Calculated properties

LDA predicts that H2SeO4 [P212121] (+1% uniaxial strain along [010], other dimensions held) (remark: doubtful) has a hole conductivity effective mass (directional harmonic mean) of 4.399 m₀.